BaZrTi2O7 (Imma)
functional: SevenNet-0 (machine-learned potential)
formation energy: -3.03 eV/atom

ZrSeTe (P3m1)
functional: PET-MAD-S 1.6 (machine-learned potential)
remark: doubtful: it includes the strain energy of another functional's geometry
formation energy: -1.30 eV/atom